Simulation summary

cubic CuRh2Si (No. 225) by TM -> atomic volume 12.4 Å3/atom
orthorhombic Ag5Zr (No. 65) by EAM (force field) -> Hill-averaged shear modulus G_H 24.36 GPa, Young's modulus E in the Hill approximation 67.49 GPa, ν (Hill average) 0.385, longitudinal wave velocity of the polycrystalline aggregate 3.659 km s⁻¹, aggregate shear-wave velocity V_S 1.581 km s⁻¹, Debye temperature derived from elastic moduli 203.3 K
rhombohedral Al4GaN2As3 (No. 160) by DFT-LDA -> density of states within about 0.2 eV of the Fermi energy 0.059 states/eV per atom
WMoO6 (R3m) by N12 -> m_e* 0.90 mₑ
monoclinic Ga2ZnSe2S2 (No. 5) by HISS+SOC -> m_e* 0.20 mₑ
orthorhombic Al4P3As (No. 38), lattice parameters set to Ga4P3As values by optB86b-vdW -> calculated band gap 1.33 eV
rhombohedral Al4InP5 (No. 160), pressurized to 4.5 GPa by GGA-PBEsol -> atomic volume 20.4 Å3/atom
chalcopyrite CuBSe2, (001) biaxial strain, ε = +1.5% by PET-MAD-S 1.6 (machine-learned potential) -> atomic volume 17.1 Å3/atom
trigonal PbCaSO6 (No. 149) by HSE -> crystal density 5.614 g/cc, ⟨d_NN⟩ 1.808 Å, a 5.110 Å, c lattice constant 4.909 Å, mean distance between the calcium site and the 6 closest atoms 2.412 Å
tetragonal TaZr2C2N (No. 139) by MACE-MPA-0 (machine-learned potential) -> Hill-averaged shear modulus G_H 179.1 GPa, Young's modulus E in the Hill approximation 444.6 GPa, elastic stiffness constant C11 539.5 GPa, elastic stiffness constant C12 193.6 GPa, elastic stiffness constant C13 139.4 GPa, elastic stiffness constant C33 553.7 GPa
Li3Cl2At (Imm2), -2.4% biaxial strain in the (001) plane by PET-MAD-S 1.6 (machine-learned potential) -> atomic volume 24.6 Å3/atom
tetragonal RhCaP (No. 109) by GGA-PBEsol -> min. optical phonon freq. at Γ (imag. as negative) 94.48 1/cm, ab-plane electron-phonon resistivity at 300 K 67.48 μΩ cm, c-axis electron-phonon resistivity at 300 K 78.74 μΩ cm, electron-phonon coupling parameter 0.660, mean free path l_e of conduction electrons at 300 K 3.804 nm
orthorhombic GeAsSe (No. 52), uniaxially strained by +2.25% along [010], zero transverse strain by r²SCAN+D3(BJ) -> min. optical phonon freq. at Γ (imag. as negative) 22.87 1/cm
W6GeSi (Pm-3) by HSE (remark: without LO-TO splitting) -> ω_max(Γ) 316 1/cm
orthorhombic PbSnCaTe3 (No. 44) by SCAN+rVV10 -> calculated band gap 0.92 eV
tetragonal RhScMg (No. 107) by r²SCAN -> crystal density 5.168 g/cc, ⟨d_NN⟩ 2.712 Å, a 3.211 Å, c lattice constant 10.73 Å, mean distance between the rhodium site and the 8 closest atoms 2.724 Å
monoclinic InAl2GaAsBi3 (No. 6), pressurized to 3 GPa by PET-MAD-S 1.6 (machine-learned potential) -> atomic volume 29.3 Å3/atom
rhombohedral In2YCsI6 (No. 146) by MACE-MPA-0 (machine-learned potential) -> elastic stiffness constant C44 3.37 GPa, max. Γ phonon freq. (computed cell) 131.6 1/cm, ν (Hill average) 0.362
tetragonal ZnMoNb2 (No. 123), uniaxially strained by -2.25% along [110], zero transverse strain by BEEF-vdW (remark: without LO-TO splitting) -> ω_max(Γ) 252 1/cm
tetragonal copper aluminum diselenide (No. 84), (001) in-plane biaxial strain of +2.25%, no out-of-plane cell relaxation by r²SCAN -> elastic strain energy 1.957 meV atom⁻¹, mean biaxial stress (tension positive) 0.477 GPa
Ag2CuAsO4 (P1) by HISS -> calculated direct band gap 2.061 eV
monoclinic copper gallium sulfide (No. 9) by DFT-LDA -> E_f -0.70 eV/atom
tetragonal IrBa2O4 (No. 139), (110) biaxial strain, ε = -1% by r²SCAN -> atomic volume 15.2 Å3/atom
Sn3Pb6Si (R3m) by DFT-LDA (remark: doubtful: it includes the strain energy of another functional's geometry) -> E_f 0.28 eV/atom
tetragonal PtAg2SrGe (No. 107) by DFT-LDA -> E_f -0.40 eV/atom
hexagonal GaTi4C2S (No. 187) by HSE -> E_f -1.17 eV/atom
GeGa2O4 (Ama2), -1% biaxial strain in the (010) plane by MACE-MPA-0 (machine-learned potential) -> elastic strain energy 1.123 meV atom⁻¹, mean biaxial stress (tension positive) -1.170 GPa
trigonal CdScNaF6 (No. 143) by HSE -> calculated band gap 7.42 eV
orthorhombic SnAu2BaTe4 (No. 23) by DFT-LDA (remark: doubtful: it includes the strain energy of another functional's geometry) -> E_f -0.42 eV/atom
CuAgGa4As2Te4 (C222) by HISS -> atomic volume 26.5 Å3/atom
RbKAlF5 (Pmmm) by r²SCAN -> distance from Al to its farthest first-shell neighbor 1.860 Å
γ-CsPbI3 (Pnma), -2.4% uniaxial strain along [100] by r²SCAN+rVV10 -> elastic strain energy 1.047 meV atom⁻¹, longitudinal stress in uniaxial tension (+) or compression (−) -0.319 GPa